DFT results

[revTPSS] Ag3HfF7 in R3m, No. 160: optical transition energy (median) = 9.024 eV
[TPSS] InSbSeTe2 in R3m: optical transition energy (median) = 2.174 eV
[mTASK] Mg3Al2P4 in C2/c: optical transition energy (median) = 6.293 eV
[GGA-PBEsol] Lu2Pb2O7 in Fd-3m, No. 227: optical transition energy (median) = 6.232 eV
[LAK] HgSnSeTe in P63mc, No. 186: optical transition energy (median) = 3.304 eV
[HSE06+BSE] cinnabar HgTe, uniaxially strained by -1.2% along [0001]: optical transition energy (median) = 3.047 eV
[MVS] Cs5AuO2Te in P4/mmm, No. 123: optical transition energy (median) = 6.633 eV
[TASK] SrMgO4 in C2, No. 5: optical transition energy (median) = 11.83 eV
[mBJ] Mg3Nb2O8 in C2/m: optical transition energy (median) = 9.163 eV
[HSE] MgLi2SiS4 in I-42m, No. 121: optical transition energy (median) = 8.212 eV
[GGA-PBEsol] Pb2SnHf3O9 in Cmmm, No. 65, same cell size and shape as Pb2SnTi3O9: optical transition energy (median) = 6.206 eV
[r²SCAN] Sr4Zr3O10 in I4/mmm, No. 139: optical transition energy (median) = 8.914 eV
[vdW-DF2] Ba3In2O6 in I4/mmm, No. 139: optical transition energy (median) = 6.094 eV
[mBJ] CaMg3Ge8O20 in Pm, No. 6: optical transition energy (median) = 12.72 eV
[HSE06+BSE] SnMgSe2 in Pmmn, No. 59: optical transition energy (median) = 2.450 eV
[r²SCAN] BaSrO4 in C2/m, No. 12, external pressure of 12 GPa: optical transition energy (median) = 11.00 eV
[HSE06+BSE] CdPbMg2O4 in Pmm2, No. 25: optical transition energy (median) = 5.286 eV
[r²SCAN] CaBi2ZrO6 in R3, No. 146: optical transition energy (median) = 6.619 eV
[LAK] Mg2SiO4 in P-3m1, No. 164: optical transition energy (median) = 13.59 eV
[r²SCAN] pyrite-type GeN2, uniaxially strained by -1% along [111]: optical transition energy (median) = 8.829 eV, strain energy per atom = 1.735 meV/atom, axial stress under uniaxial loading (tensile positive) = -6.342 GPa
[r2SCAN+D3(BJ)] CrS2 in Fmm2, No. 42: optical transition energy (median) = 2.908 eV
[r²SCAN] Cu2ZnSnS4 in Pmn21: optical transition energy (median) = 4.652 eV
[mTASK] InO in P41212, No. 92: optical transition energy (median) = 7.103 eV
[HLE16] β-HgS in F-43m, No. 216, uniaxially strained by +1.2% along [110]: optical transition energy (median) = 3.812 eV